First-principles data

r²SCAN+rVV10 predicts that PdI4Br in Amm2 has a volume of 33.8 A^3/atom.